DFT results

SevenNet-0+D3(BJ) (machine-learned potential) predicts that AlYGeO5 (Pbam) has a formation energy of -2.88 eV per atom.
rev-vdW-DF2 gives TiHfZrTaSe8 (Cm) a formation energy of -1.15 eV per atom.